First-principles data

Y2TaPO8 (space group Cm)
functional: MACE-MPA-0 (machine-learned potential)
remark: without LO-TO splitting
maximum zone-center phonon frequency (no LO-TO splitting): 890 cm⁻¹

δ′-NbN
functional: r²SCAN
remark: without LO-TO splitting
maximum zone-center phonon frequency (no LO-TO splitting): 664 cm⁻¹

Mn5Co3N2 (space group Pmm2)
functional: PET-OMat-S (machine-learned potential)
remark: without LO-TO splitting
maximum zone-center phonon frequency (no LO-TO splitting): 663 cm⁻¹

Hf2ZrTiO8 (space group Cmmm), +2.4% biaxial strain in the (010) plane, other dimensions held
functional: GGA-PBEsol
remark: without LO-TO splitting
maximum zone-center phonon frequency (no LO-TO splitting): 747 cm⁻¹

Al2 Ga1 O6 Sc1 (space group R3)
functional: SevenNet-l3i5 (machine-learned potential)
remark: without LO-TO splitting
maximum zone-center phonon frequency (no LO-TO splitting): 685 cm⁻¹

B27 TiSi
functional: PET-OMAD-S (machine-learned potential)
remark: without LO-TO splitting
maximum zone-center phonon frequency (no LO-TO splitting): 457 cm⁻¹

Ti4TaNb2Al9 (space group Pmmm)
functional: PET-OMat-S (machine-learned potential)
remark: without LO-TO splitting
maximum zone-center phonon frequency (no LO-TO splitting): 328 cm⁻¹

C3 Hf1 Si2 (space group P63mc)
functional: GGA-PBE
remark: without LO-TO splitting
maximum zone-center phonon frequency (no LO-TO splitting): 854 cm⁻¹